Relaxed structures from a DFT study of a Ga vacancy near the interface of pseudomorphic Al0.5Ga0.5N on GaN(0001)

They can include metastable forms and reference structures, such as a clean host or a free molecule. Learned potentials proposed many of the starting structures, and made any amorphous part.

A periodic cell (Al40Ga119N160, charge -2, net moment 1 μB), relaxed in r2SCAN:
319
Lattice="12.7344 0 0 0 11.0283 0 0 0 25.6158" pbc="T T T"
N -0.001 1.842 0.745
N 3.171 1.837 0.69
N 9.562 1.845 0.706
N 1.588 4.592 0.693
N 4.774 4.595 0.736
N 7.971 4.608 0.695
N 11.148 4.6 0.741
N 3.179 7.346 0.746
N 6.365 7.348 0.692
N 9.56 7.358 0.744
N 12.733 7.353 0.693
N 1.591 10.111 0.736
N 4.766 10.088 0.691
N 7.962 10.098 0.747
N 11.14 10.114 0.694
N 6.388 1.828 0.899
Ga 1.606 0.926 1.347
Ga 4.807 0.929 1.27
Ga 7.942 0.933 1.335
Ga 11.137 0.921 1.348
Ga 6.378 3.639 1.296
Ga 3.19 3.664 1.329
Ga 9.537 3.679 1.345
Ga 1.587 6.425 1.34
Ga 4.781 6.422 1.342
Ga 7.953 6.428 1.336
Ga 3.191 9.192 1.347
Ga 6.353 9.188 1.337
Ga 12.731 9.192 1.336
Ga 0.007 3.68 1.354
Ga 11.149 6.438 1.354
Ga 9.554 9.197 1.356
N 1.589 0.919 3.313
N 4.753 0.903 3.304
N 7.99 0.903 3.334
N 11.147 0.917 3.313
N 0.002 3.677 3.317
N 3.18 3.674 3.305
N 6.371 3.7 3.317
N 9.552 3.676 3.313
N 1.587 6.429 3.308
N 4.775 6.437 3.312
N 7.961 6.438 3.308
N 11.147 6.433 3.317
N 3.179 9.186 3.314
N 6.365 9.187 3.309
N 9.559 9.187 3.318
N 12.732 9.188 3.305
Ga 0.003 1.836 3.932
Ga 3.191 1.832 3.924
Ga 6.365 1.835 3.855
Ga 9.552 1.835 3.939
Ga 1.597 4.591 3.933
Ga 4.781 4.592 3.921
Ga 7.953 4.596 3.93
Ga 11.142 4.593 3.933
Ga 3.184 7.35 3.926
Ga 0.002 7.352 3.935
Ga 6.367 7.352 3.93
Ga 9.55 7.351 3.932
Ga 1.593 10.109 3.927
Ga 4.773 10.115 3.926
Ga 7.96 10.107 3.933
Ga 11.144 10.11 3.936
N 0 1.837 5.899
N 3.18 1.838 5.898
N 6.367 1.836 5.87
N 9.556 1.84 5.907
N 1.591 4.595 5.899
N 4.771 4.595 5.896
N 7.963 4.597 5.901
N 11.144 4.595 5.9
N 6.367 7.349 5.899
N 0 7.353 5.9
N 3.182 7.35 5.896
N 9.552 7.351 5.899
N 1.59 10.108 5.896
N 4.775 10.104 5.899
N 7.959 10.102 5.903
N 11.143 10.109 5.902
Ga 1.594 0.919 6.52
Ga 4.782 0.921 6.502
Ga 7.951 0.921 6.505
Ga 11.143 0.919 6.524
Ga 0 3.675 6.523
Ga 3.185 3.674 6.518
Ga 6.366 3.667 6.502
Ga 9.551 3.677 6.523
Ga 1.593 6.432 6.521
Ga 4.774 6.429 6.518
Ga 7.958 6.431 6.521
Ga 11.142 6.432 6.523
Ga 0.001 9.191 6.523
Ga 3.184 9.189 6.519
Ga 6.365 9.188 6.52
Ga 9.55 9.189 6.524
N 1.59 0.917 8.486
N 4.775 0.918 8.475
N 7.957 0.918 8.479
N 11.143 0.917 8.487
N -0.001 3.675 8.488
N 3.182 3.675 8.483
N 6.366 3.674 8.477
N 9.551 3.676 8.486
N 1.591 6.432 8.484
N 4.774 6.432 8.485
N 7.958 6.433 8.485
N 11.142 6.432 8.488
N -0.001 9.189 8.485
N 3.181 9.189 8.485
N 6.366 9.188 8.484
N 9.551 9.189 8.489
Ga 3.186 1.837 9.106
Ga 6.365 1.836 9.106
Ga 9.549 1.837 9.107
Ga 12.733 1.836 9.115
Ga 1.593 4.594 9.111
Ga 4.775 4.592 9.108
Ga 7.957 4.594 9.107
Ga 11.14 4.593 9.115
Ga 0.001 7.352 9.113
Ga 3.182 7.351 9.113
Ga 6.367 7.352 9.11
Ga 9.548 7.35 9.115
Ga 1.59 10.108 9.114
Ga 4.775 10.111 9.106
Ga 7.956 10.11 9.109
Ga 11.143 10.109 9.113
N 3.184 1.838 11.066
N 6.363 1.836 11.07
N 9.551 1.838 11.068
N 12.73 1.836 11.076
N 1.592 4.596 11.07
N 4.771 4.593 11.071
N 7.959 4.595 11.067
N 11.139 4.593 11.076
N 3.179 7.35 11.074
N 9.547 7.35 11.076
N 0.001 7.353 11.07
N 6.368 7.352 11.069
N 1.587 10.107 11.075
N 4.776 10.11 11.066
N 7.955 10.107 11.073
N 11.143 10.109 11.071
Ga 1.592 0.919 11.7
Ga 4.772 0.917 11.709
Ga 7.958 0.919 11.699
Ga 11.138 0.917 11.712
Ga 0 3.676 11.702
Ga 3.181 3.674 11.709
Ga 6.367 3.675 11.698
Ga 9.546 3.674 11.71
Ga 1.588 6.431 11.713
Ga 4.775 6.432 11.699
Ga 7.955 6.431 11.711
Ga 11.142 6.434 11.703
Ga 3.184 9.191 11.7
Ga 6.363 9.189 11.709
Ga 9.55 9.191 11.701
Ga 12.731 9.188 11.714
N 6.397 3.694 13.65
N 1.621 0.937 13.652
N 4.742 0.9 13.674
N 7.989 0.937 13.651
N 11.109 0.9 13.677
N 0.03 3.694 13.653
N 3.15 3.658 13.675
N 9.518 3.658 13.676
N 1.558 6.415 13.677
N 7.926 6.415 13.675
N 4.805 6.451 13.651
N 11.173 6.452 13.654
N 3.213 9.208 13.652
N 6.334 9.172 13.675
N 9.581 9.209 13.654
N 12.701 9.172 13.678
Ga 0 1.839 14.276
Al 3.182 1.837 14.261
Ga 6.366 1.838 14.273
Al 9.548 1.837 14.262
Al 1.59 4.595 14.262
Ga 4.775 4.596 14.274
Al 7.957 4.595 14.261
Ga 11.142 4.596 14.276
Ga 3.183 7.353 14.276
Al 6.365 7.352 14.26
Ga 9.55 7.353 14.276
Al 12.733 7.352 14.265
Ga 1.591 10.11 14.276
Al 4.773 10.109 14.261
Ga 7.958 10.11 14.276
Al 11.141 10.109 14.264
N 3.147 1.818 16.149
N 6.332 7.332 16.149
N 9.515 1.818 16.152
N 0.027 1.856 16.229
N 6.394 1.855 16.224
N 1.555 4.577 16.152
N 4.803 4.612 16.224
N 7.923 4.576 16.15
N 11.171 4.614 16.228
N 12.699 7.334 16.156
N 3.211 7.369 16.227
N 9.579 7.37 16.229
N 1.619 10.126 16.228
N 4.739 10.089 16.15
N 7.986 10.126 16.228
N 11.108 10.09 16.154
Al 1.595 0.922 16.803
Ga 4.765 0.914 16.809
Al 7.959 0.922 16.804
Ga 11.132 0.914 16.809
Al 0.003 3.68 16.804
Ga 3.173 3.671 16.807
Al 6.369 3.678 16.801
Ga 9.54 3.672 16.805
Ga 1.582 6.428 16.812
Al 4.778 6.436 16.802
Ga 7.947 6.429 16.808
Al 11.145 6.437 16.806
Al 3.186 9.193 16.804
Ga 6.355 9.183 16.808
Al 9.553 9.193 16.804
Ga 12.724 9.187 16.813
N 1.622 0.938 18.688
N 7.989 0.94 18.688
N 0.032 3.697 18.69
N 3.146 3.658 18.75
N 6.399 3.696 18.682
N 4.808 6.455 18.685
N 11.175 6.455 18.693
N 3.214 9.21 18.688
N 9.585 9.211 18.69
N 4.739 0.899 18.752
N 11.108 0.901 18.759
N 9.519 3.659 18.751
N 1.556 6.415 18.761
N 7.924 6.416 18.755
N 6.332 9.168 18.754
N 12.699 9.173 18.765
Ga 0.007 1.843 19.347
Al 3.178 1.836 19.344
Al 9.541 1.838 19.335
Al 1.587 4.591 19.343
Ga 4.78 4.598 19.345
Al 7.951 4.591 19.336
Ga 11.147 4.6 19.346
Al 6.358 7.346 19.346
Ga 3.193 7.357 19.349
Ga 9.553 7.357 19.349
Al 12.728 7.351 19.345
Al 4.768 10.107 19.346
Ga 7.96 10.113 19.34
Al 11.133 10.108 19.345
Ga 6.364 1.845 19.358
Ga 1.601 10.116 19.35
N 3.137 1.825 21.211
N 9.512 1.825 21.214
N 1.55 4.577 21.226
N 7.936 4.576 21.205
N 6.33 7.322 21.229
N 12.697 7.337 21.23
N 4.74 10.075 21.213
N 11.101 10.095 21.231
N 0.025 1.859 21.297
N 6.39 1.859 21.295
N 4.794 4.611 21.277
N 11.173 4.618 21.298
N 3.212 7.367 21.296
N 9.58 7.375 21.299
N 1.622 10.13 21.302
N 7.982 10.125 21.285
Al 1.605 0.931 21.886
Al 7.94 0.934 21.855
Ga 11.122 0.924 21.881
Al 0.004 3.682 21.878
Ga 3.179 3.663 21.879
Al 6.372 3.68 21.921
Ga 9.53 3.675 21.877
Ga 1.584 6.427 21.879
Al 4.779 6.42 21.891
Ga 7.944 6.413 21.891
Al 11.144 6.442 21.877
Al 3.195 9.195 21.888
Ga 6.345 9.183 21.878
Al 9.544 9.2 21.881
Ga 12.724 9.192 21.881
Ga 4.765 0.915 21.951
N 8.195 0.829 23.705
N 6.427 3.89 23.707
N 4.561 0.785 23.787
N 1.583 0.949 23.773
N 11.107 0.913 23.835
N 0.03 3.704 23.77
N 3.139 3.655 23.828
N 9.527 3.674 23.831
N 1.542 6.403 23.832
N 7.953 6.45 23.84
N 4.789 6.463 23.775
N 11.181 6.463 23.768
N 3.189 9.167 23.774
N 6.322 9.158 23.83
N 9.588 9.219 23.771
N 12.691 9.176 23.835
Ga 0 1.849 24.404
Al 3.204 1.816 24.393
Al 9.558 1.874 24.436
Ga 4.823 4.549 24.385
Al 1.596 4.585 24.405
Al 7.932 4.597 24.402
Ga 11.147 4.609 24.4
Ga 3.181 7.339 24.402
Al 6.355 7.337 24.401
Ga 9.559 7.369 24.403
Al 12.732 7.355 24.406
Ga 1.606 10.123 24.39
Al 4.75 10.123 24.395
Ga 7.928 10.098 24.419
Al 11.132 10.121 24.407

A periodic cell (Al40Ga119N160, charge -2, net moment 1 μB), relaxed in r2SCAN:
319
Lattice="12.7344 0 0 0 11.0283 0 0 0 25.6158" pbc="T T T"
N 0.001 1.846 0.744
N 3.16 1.843 0.692
N 9.566 1.844 0.693
N 1.585 4.595 0.692
N 4.761 4.604 0.736
N 7.973 4.606 0.693
N 11.148 4.598 0.737
N 3.175 7.348 0.742
N 6.365 7.344 0.689
N 9.563 7.352 0.742
N 12.732 7.352 0.69
N 1.591 10.113 0.734
N 4.766 10.082 0.691
N 7.963 10.09 0.735
N 11.142 10.112 0.689
N 6.365 1.835 0.952
Ga 1.591 0.924 1.344
Ga 4.739 0.895 1.274
Ga 7.991 0.903 1.295
Ga 11.14 0.92 1.331
Ga 0.004 3.681 1.348
Ga 3.179 3.672 1.327
Ga 6.371 3.711 1.295
Ga 9.545 3.673 1.328
Ga 1.583 6.427 1.335
Ga 4.776 6.436 1.337
Ga 7.958 6.434 1.327
Ga 11.149 6.434 1.347
Ga 3.182 9.187 1.342
Ga 6.362 9.183 1.323
Ga 9.557 9.191 1.339
Ga 12.728 9.19 1.328
N 1.589 0.918 3.312
N 4.762 0.911 3.285
N 7.969 0.914 3.296
N 11.142 0.917 3.304
N 0.001 3.677 3.314
N 3.178 3.675 3.303
N 6.368 3.687 3.295
N 9.55 3.676 3.303
N 1.586 6.43 3.305
N 4.774 6.436 3.308
N 7.958 6.435 3.302
N 11.146 6.433 3.313
N 3.179 9.188 3.31
N 6.364 9.186 3.3
N 9.555 9.189 3.309
N 12.731 9.188 3.301
Ga 3.185 1.836 3.92
Ga 6.364 1.836 3.886
Ga 9.549 1.837 3.921
Ga 12.732 1.837 3.926
Ga 1.592 4.594 3.931
Ga 4.775 4.594 3.915
Ga 7.957 4.595 3.919
Ga 11.14 4.593 3.927
Ga 0 7.353 3.93
Ga 3.181 7.35 3.924
Ga 6.367 7.352 3.925
Ga 9.549 7.352 3.924
Ga 1.589 10.108 3.924
Ga 4.774 10.11 3.917
Ga 7.957 10.108 3.914
Ga 11.142 10.109 3.928
N 3.182 1.837 5.89
N 6.365 1.836 5.871
N 9.55 1.837 5.89
N 12.733 1.838 5.894
N 1.59 4.595 5.896
N 4.773 4.594 5.887
N 7.958 4.595 5.889
N 11.141 4.595 5.894
N -0.001 7.352 5.896
N 3.181 7.351 5.892
N 6.366 7.351 5.892
N 9.55 7.351 5.892
N 1.589 10.108 5.892
N 4.774 10.108 5.888
N 7.957 10.107 5.886
N 11.142 10.108 5.894
Ga 1.591 0.918 6.516
Ga 4.777 0.919 6.507
Ga 7.954 0.919 6.507
Ga 11.14 0.919 6.517
Ga 3.184 3.675 6.514
Ga 6.365 3.671 6.506
Ga 9.548 3.675 6.514
Ga 12.732 3.675 6.519
Ga 1.591 6.433 6.519
Ga 4.774 6.431 6.514
Ga 7.957 6.431 6.515
Ga 11.14 6.432 6.519
Ga -0.001 9.19 6.519
Ga 3.183 9.19 6.515
Ga 6.366 9.19 6.512
Ga 9.548 9.19 6.515
N 1.59 0.918 8.481
N 4.774 0.918 8.472
N 7.956 0.918 8.475
N 11.141 0.918 8.479
N 3.182 3.675 8.477
N 6.365 3.674 8.474
N 9.549 3.675 8.477
N 12.732 3.675 8.483
N 1.59 6.432 8.48
N 4.773 6.432 8.479
N 7.957 6.432 8.477
N 11.141 6.432 8.482
N 3.182 9.189 8.48
N 6.366 9.189 8.476
N 9.549 9.189 8.48
N 12.733 9.189 8.48
Ga 3.184 1.837 9.106
Ga 6.364 1.836 9.107
Ga 9.549 1.837 9.106
Ga 12.732 1.836 9.112
Ga 1.592 4.594 9.109
Ga 4.774 4.593 9.108
Ga 7.957 4.594 9.106
Ga 11.139 4.593 9.112
Ga 0 7.352 9.111
Ga 3.182 7.351 9.111
Ga 6.367 7.352 9.107
Ga 9.547 7.351 9.111
Ga 1.59 10.108 9.111
Ga 4.775 10.11 9.105
Ga 7.956 10.109 9.108
Ga 11.141 10.109 9.109
N 3.184 1.838 11.063
N 6.363 1.835 11.068
N 9.551 1.838 11.063
N 12.73 1.835 11.071
N 1.593 4.595 11.066
N 4.771 4.593 11.069
N 7.959 4.595 11.063
N 11.138 4.593 11.072
N 3.18 7.35 11.071
N 9.547 7.35 11.071
N 0.001 7.352 11.067
N 6.368 7.353 11.064
N 1.588 10.107 11.071
N 4.776 10.11 11.063
N 7.955 10.107 11.068
N 11.143 10.109 11.066
Ga 1.592 0.919 11.701
Ga 4.772 0.917 11.71
Ga 7.958 0.919 11.699
Ga 11.139 0.917 11.711
Ga 0 3.676 11.701
Ga 3.181 3.674 11.711
Ga 6.367 3.676 11.699
Ga 9.546 3.674 11.71
Ga 1.589 6.431 11.712
Ga 4.775 6.433 11.7
Ga 7.955 6.431 11.71
Ga 11.142 6.433 11.702
Ga 3.184 9.19 11.701
Ga 6.364 9.188 11.71
Ga 9.55 9.19 11.701
Ga 12.731 9.188 11.713
N 7.989 0.936 13.648
N 6.398 3.694 13.648
N 4.806 6.451 13.649
N 1.622 0.937 13.651
N 4.743 0.9 13.672
N 11.11 0.9 13.674
N 0.031 3.694 13.651
N 3.151 3.657 13.674
N 9.518 3.657 13.674
N 1.559 6.415 13.675
N 7.926 6.414 13.673
N 11.173 6.451 13.652
N 3.214 9.208 13.651
N 6.335 9.171 13.673
N 9.581 9.208 13.65
N 12.702 9.171 13.676
Ga 0.001 1.838 14.278
Al 3.183 1.837 14.264
Ga 6.367 1.838 14.276
Al 9.549 1.837 14.263
Al 1.591 4.594 14.264
Ga 4.776 4.595 14.277
Al 7.957 4.594 14.263
Ga 11.143 4.595 14.277
Al -0.001 7.352 14.265
Ga 3.185 7.353 14.278
Al 6.366 7.352 14.263
Ga 9.55 7.353 14.278
Ga 1.593 10.11 14.279
Al 4.775 10.109 14.264
Ga 7.959 10.11 14.278
Al 11.141 10.108 14.265
N 3.15 1.817 16.151
N 9.516 1.817 16.151
N 0.029 1.855 16.228
N 6.396 1.854 16.223
N 1.558 4.576 16.152
N 4.804 4.611 16.226
N 7.924 4.575 16.15
N 11.172 4.613 16.227
N 6.333 7.332 16.15
N 12.7 7.333 16.155
N 3.213 7.369 16.229
N 9.579 7.369 16.228
N 1.621 10.126 16.229
N 4.741 10.089 16.151
N 7.987 10.126 16.227
N 11.109 10.089 16.153
Al 1.597 0.922 16.808
Ga 4.768 0.914 16.817
Al 7.96 0.922 16.808
Ga 11.132 0.914 16.813
Al 0.004 3.679 16.806
Ga 3.175 3.669 16.813
Al 6.371 3.676 16.808
Ga 9.54 3.67 16.81
Ga 1.583 6.428 16.814
Al 4.78 6.435 16.807
Ga 7.948 6.427 16.813
Al 11.146 6.436 16.807
Al 3.189 9.194 16.808
Ga 6.357 9.184 16.815
Al 9.554 9.193 16.808
Ga 12.725 9.187 16.816
N 1.627 0.939 18.692
N 7.991 0.939 18.687
N 0.034 3.696 18.69
N 6.401 3.693 18.687
N 4.811 6.453 18.689
N 11.177 6.454 18.692
N 3.218 9.211 18.692
N 9.586 9.211 18.69
N 4.744 0.9 18.758
N 11.11 0.9 18.759
N 3.149 3.656 18.756
N 9.519 3.658 18.753
N 1.559 6.415 18.762
N 7.926 6.414 18.758
N 6.333 9.168 18.758
N 12.701 9.173 18.765
Al 9.539 1.835 19.346
Al 1.588 4.59 19.345
Al 7.95 4.588 19.346
Ga 11.147 4.598 19.348
Al 12.729 7.35 19.345
Al 11.133 10.108 19.349
Ga 0.008 1.841 19.351
Al 3.185 1.833 19.354
Ga 6.374 1.841 19.378
Ga 4.786 4.595 19.354
Al 6.361 7.347 19.35
Ga 3.196 7.357 19.351
Ga 9.555 7.358 19.352
Ga 1.603 10.116 19.353
Al 4.773 10.11 19.356
Ga 7.963 10.117 19.355
N 3.148 1.822 21.224
N 9.517 1.825 21.217
N 1.553 4.577 21.227
N 7.932 4.572 21.216
N 6.332 7.321 21.232
N 12.699 7.336 21.23
N 4.744 10.083 21.226
N 11.105 10.093 21.232
N 0.031 1.858 21.297
N 6.4 1.857 21.308
N 4.798 4.61 21.288
N 11.177 4.616 21.297
N 3.214 7.369 21.297
N 9.584 7.371 21.298
N 1.625 10.13 21.303
N 7.985 10.119 21.289
Al 1.607 0.931 21.886
Al 7.955 0.927 21.945
Ga 11.118 0.924 21.89
Al 0.005 3.68 21.876
Ga 3.181 3.664 21.88
Al 6.375 3.669 21.944
Ga 9.533 3.666 21.88
Ga 1.585 6.428 21.876
Al 4.782 6.423 21.89
Ga 7.948 6.412 21.891
Al 11.146 6.438 21.877
Al 3.199 9.198 21.887
Ga 6.356 9.185 21.883
Al 9.546 9.199 21.89
Ga 12.724 9.193 21.881
Ga 4.79 0.924 21.973
N 8.158 0.848 23.739
N 6.409 3.885 23.738
N 4.57 0.796 23.823
N 11.14 0.911 23.84
N 1.594 0.952 23.773
N 0.035 3.703 23.768
N 3.136 3.66 23.832
N 9.528 3.663 23.832
N 1.546 6.406 23.832
N 7.955 6.441 23.841
N 11.19 6.449 23.768
N 4.787 6.475 23.776
N 3.195 9.176 23.774
N 6.33 9.155 23.834
N 9.609 9.187 23.773
N 12.701 9.172 23.835
Ga 0.003 1.847 24.395
Al 3.194 1.823 24.389
Al 9.526 1.822 24.39
Al 1.591 4.589 24.399
Ga 4.811 4.57 24.374
Al 7.935 4.587 24.389
Ga 11.143 4.595 24.389
Ga 3.18 7.347 24.393
Al 6.364 7.342 24.392
Ga 9.567 7.362 24.392
Al 12.732 7.353 24.399
Ga 1.607 10.125 24.382
Al 4.765 10.117 24.388
Ga 7.955 10.148 24.373
Al 11.133 10.118 24.394

A periodic cell (Al40Ga119N160, charge +3), relaxed in r2SCAN:
319
Lattice="12.7344 0 0 0 11.0283 0 0 0 25.6158" pbc="T T T"
N 3.201 1.847 0.655
N 9.528 1.847 0.655
N 0.001 1.85 0.692
N 1.597 4.592 0.667
N 4.776 4.577 0.7
N 7.955 4.568 0.658
N 11.137 4.594 0.711
N 3.186 7.348 0.694
N 9.551 7.345 0.695
N 6.366 7.35 0.671
N 12.732 7.353 0.664
N 1.598 10.114 0.709
N 4.793 10.116 0.656
N 7.943 10.114 0.699
N 11.135 10.112 0.665
Ga 1.555 0.916 1.335
Ga 11.178 0.909 1.324
Ga 0.005 3.69 1.341
Ga 1.577 6.429 1.327
Ga 11.157 6.434 1.34
Ga 4.764 6.469 1.343
Ga 7.97 6.463 1.332
Ga 3.157 9.16 1.338
Ga 9.585 9.16 1.337
Ga 12.729 9.181 1.329
Ga 4.496 0.756 1.446
Ga 3.161 3.683 1.354
Ga 9.563 3.682 1.355
Ga 6.362 9.173 1.356
Ga 8.237 0.764 1.458
Ga 6.373 3.988 1.461
N 1.598 0.923 3.28
N 4.775 0.917 3.293
N 7.958 0.919 3.302
N 11.134 0.921 3.272
N 0.001 3.677 3.287
N 3.179 3.675 3.291
N 6.368 3.672 3.305
N 9.55 3.674 3.291
N 1.59 6.435 3.278
N 4.776 6.424 3.285
N 7.956 6.421 3.278
N 11.143 6.437 3.286
N 3.191 9.193 3.281
N 6.365 9.181 3.291
N 9.545 9.192 3.281
N 12.732 9.194 3.279
Ga 12.733 1.842 3.939
Ga 1.58 4.605 3.945
Ga 11.153 4.604 3.942
Ga 3.175 7.349 3.941
Ga 9.556 7.349 3.941
Ga 0 7.357 3.938
Ga 1.587 10.108 3.937
Ga 11.145 10.108 3.94
Ga 6.365 1.834 3.951
Ga 3.155 1.857 3.97
Ga 9.579 1.856 3.971
Ga 4.742 4.604 3.97
Ga 7.991 4.604 3.974
Ga 6.367 7.337 3.95
Ga 4.777 10.075 3.971
Ga 7.956 10.073 3.969
N 3.184 1.837 5.893
N 6.366 1.836 5.875
N 9.549 1.837 5.894
N 12.733 1.836 5.88
N 1.591 4.594 5.885
N 4.774 4.593 5.894
N 7.958 4.593 5.896
N 11.141 4.594 5.883
N 6.366 7.349 5.886
N -0.001 7.352 5.881
N 3.184 7.351 5.881
N 9.548 7.351 5.882
N 1.592 10.109 5.879
N 4.776 10.108 5.894
N 7.957 10.108 5.892
N 11.14 10.109 5.88
Ga 1.585 0.913 6.542
Ga 4.773 0.917 6.547
Ga 7.959 0.917 6.547
Ga 11.147 0.914 6.542
Ga 3.176 3.678 6.549
Ga 6.365 3.675 6.549
Ga 9.557 3.678 6.55
Ga 12.733 3.675 6.539
Ga 1.589 6.434 6.537
Ga 4.772 6.436 6.546
Ga 7.96 6.437 6.546
Ga 11.143 6.433 6.537
Ga -0.001 9.188 6.534
Ga 3.175 9.187 6.543
Ga 6.366 9.184 6.55
Ga 9.556 9.187 6.543
N 1.59 0.917 8.483
N 4.775 0.918 8.483
N 7.956 0.918 8.485
N 11.142 0.917 8.482
N 3.182 3.675 8.486
N 6.365 3.673 8.486
N 9.55 3.675 8.486
N 12.733 3.674 8.482
N 1.59 6.432 8.48
N 4.774 6.431 8.486
N 7.958 6.432 8.484
N 11.141 6.432 8.482
N 3.181 9.189 8.484
N 6.366 9.188 8.485
N 9.549 9.189 8.484
N 12.733 9.19 8.477
Ga 3.182 1.837 9.131
Ga 6.365 1.835 9.137
Ga 9.552 1.837 9.131
Ga 12.732 1.837 9.132
Ga 1.589 4.596 9.13
Ga 4.772 4.593 9.135
Ga 7.959 4.595 9.132
Ga 11.142 4.595 9.132
Ga 3.179 7.35 9.133
Ga 6.367 7.35 9.133
Ga 9.55 7.35 9.133
Ga 0 7.352 9.127
Ga 1.587 10.107 9.132
Ga 4.774 10.107 9.131
Ga 7.958 10.106 9.134
Ga 11.144 10.108 9.129
N 3.184 1.837 11.076
N 6.363 1.835 11.084
N 9.552 1.837 11.076
N 12.73 1.836 11.081
N 1.591 4.595 11.075
N 4.771 4.592 11.082
N 7.96 4.595 11.077
N 11.14 4.593 11.081
N 3.179 7.349 11.081
N 9.547 7.349 11.081
N 0.001 7.352 11.074
N 6.368 7.351 11.077
N 1.587 10.106 11.08
N 4.776 10.109 11.076
N 7.956 10.106 11.082
N 11.144 10.108 11.075
Ga 1.59 0.918 11.714
Ga 4.771 0.916 11.726
Ga 7.96 0.918 11.715
Ga 11.14 0.915 11.725
Ga 0 3.675 11.715
Ga 3.179 3.674 11.724
Ga 6.367 3.676 11.716
Ga 9.549 3.674 11.724
Ga 1.587 6.431 11.725
Ga 4.774 6.433 11.715
Ga 7.956 6.431 11.725
Ga 11.143 6.433 11.715
Ga 3.182 9.189 11.714
Ga 6.364 9.187 11.725
Ga 9.552 9.189 11.714
Ga 12.731 9.187 11.726
N 1.62 0.935 13.664
N 4.742 0.899 13.689
N 7.99 0.935 13.666
N 11.111 0.899 13.688
N 0.03 3.693 13.667
N 3.15 3.657 13.687
N 6.397 3.694 13.666
N 9.52 3.657 13.687
N 1.559 6.414 13.689
N 7.927 6.415 13.688
N 11.173 6.45 13.666
N 4.805 6.451 13.665
N 3.212 9.207 13.664
N 6.335 9.169 13.687
N 9.582 9.207 13.665
N 12.702 9.171 13.69
Ga 0 1.837 14.281
Al 3.18 1.838 14.265
Ga 6.367 1.837 14.276
Al 9.553 1.838 14.265
Al 1.59 4.594 14.269
Ga 4.773 4.596 14.276
Al 7.961 4.595 14.265
Ga 11.143 4.595 14.281
Al -0.001 7.351 14.27
Ga 3.183 7.352 14.28
Al 6.366 7.35 14.269
Ga 9.552 7.352 14.28
Ga 1.591 10.109 14.28
Al 4.774 10.105 14.265
Ga 7.96 10.106 14.276
Al 11.142 10.108 14.27
N 3.145 1.819 16.163
N 9.521 1.819 16.163
N 0.028 1.854 16.245
N 6.396 1.853 16.24
N 1.557 4.575 16.17
N 4.801 4.613 16.238
N 7.929 4.577 16.163
N 11.171 4.611 16.246
N 6.333 7.33 16.17
N 12.7 7.332 16.169
N 3.212 7.368 16.244
N 9.579 7.368 16.244
N 1.621 10.126 16.245
N 4.741 10.084 16.163
N 7.988 10.121 16.239
N 11.108 10.09 16.17
Al 1.593 0.92 16.8
Ga 4.759 0.909 16.782
Al 7.968 0.917 16.782
Ga 11.134 0.914 16.803
Al 0.003 3.677 16.8
Ga 3.174 3.671 16.798
Al 6.37 3.684 16.781
Ga 9.542 3.67 16.8
Ga 1.583 6.429 16.802
Al 4.777 6.434 16.798
Ga 7.952 6.427 16.801
Al 11.145 6.435 16.8
Al 3.186 9.19 16.799
Ga 6.359 9.184 16.798
Al 9.554 9.19 16.799
Ga 12.726 9.185 16.802
N 1.625 0.939 18.705
N 4.734 0.894 18.749
N 8.002 0.933 18.681
N 0.034 3.694 18.704
N 6.401 3.704 18.68
N 4.808 6.45 18.704
N 11.175 6.454 18.704
N 3.219 9.208 18.705
N 9.582 9.209 18.705
N 11.109 0.901 18.778
N 3.152 3.656 18.774
N 9.516 3.655 18.776
N 1.56 6.416 18.774
N 7.927 6.41 18.775
N 6.335 9.171 18.773
N 12.701 9.173 18.772
Ga 6.37 1.839 19.239
Ga 0.006 1.841 19.328
Al 3.181 1.832 19.318
Al 9.543 1.832 19.322
Al 1.587 4.594 19.322
Ga 4.784 4.596 19.313
Al 7.951 4.589 19.32
Ga 11.149 4.6 19.32
Al 6.363 7.346 19.321
Ga 3.191 7.356 19.327
Ga 9.555 7.355 19.326
Al 12.73 7.351 19.325
Ga 1.598 10.111 19.323
Al 4.771 10.108 19.317
Ga 7.965 10.115 19.314
Al 11.138 10.105 19.326
N 3.167 1.813 21.235
N 9.493 1.811 21.242
N 6.392 1.851 21.184
N 1.558 4.577 21.226
N 7.907 4.555 21.24
N 6.331 7.327 21.227
N 12.698 7.334 21.227
N 4.75 10.105 21.234
N 11.101 10.087 21.231
N 0.032 1.851 21.312
N 4.821 4.593 21.309
N 11.169 4.615 21.297
N 3.227 7.372 21.311
N 9.568 7.373 21.309
N 1.628 10.126 21.302
N 7.979 10.146 21.31
Al 1.609 0.919 21.849
Ga 4.819 0.942 21.795
Al 7.9 0.95 21.791
Ga 11.124 0.911 21.841
Al 6.366 3.607 21.791
Al 0.003 3.682 21.847
Ga 3.171 3.673 21.831
Ga 9.546 3.672 21.835
Ga 1.584 6.435 21.843
Al 4.787 6.418 21.846
Ga 7.942 6.413 21.84
Al 11.143 6.441 21.847
Al 3.198 9.203 21.848
Ga 6.359 9.176 21.831
Al 9.542 9.203 21.847
Ga 12.726 9.189 21.844
N 11.046 0.912 23.82
N 1.692 0.952 23.76
N 5.046 1.068 23.812
N 7.691 1.111 23.752
N 6.405 3.34 23.752
N 0.037 3.707 23.752
N 3.149 3.663 23.811
N 9.523 3.659 23.812
N 7.894 6.336 23.819
N 1.566 6.432 23.816
N 4.839 6.386 23.759
N 11.168 6.47 23.753
N 6.339 9.143 23.814
N 12.698 9.192 23.818
N 3.275 9.26 23.76
N 9.534 9.251 23.761
N 6.394 1.848 24.281
Ga 0.006 1.852 24.348
Al 3.251 1.881 24.368
Al 9.485 1.876 24.369
Ga 4.786 4.516 24.357
Al 7.956 4.506 24.371
Al 1.589 4.609 24.378
Ga 11.151 4.611 24.369
Al 6.367 7.317 24.381
Ga 9.53 7.345 24.352
Ga 3.21 7.354 24.351
Al 12.731 7.366 24.378
Ga 1.61 10.117 24.366
Al 4.854 10.142 24.369
Ga 7.896 10.148 24.357
Al 11.124 10.117 24.376
